DFT results

a-InGaZnO<sub>4</sub> (cooling rate 270 K/ps), O atom (bonded to 1 In and 2 Ga; 3.28 Å from the defect) at an O vacancy (charge 0; the missing O was bonded to 2 In and 1 Ga; nearest metals Ga at 1.7 Å, In at 2.0 Å, In at 2.5 Å, Zn at 2.9 Å and In at 3.0 Å) by DFT (r2SCAN) (remark: such values missed their lab check; a learned potential made the glass) -> nuclear quadrupole coupling constant C_Q of ¹⁷O 4.46 MHz, quadrupolar asymmetry parameter η<sub>Q</sub> 0.44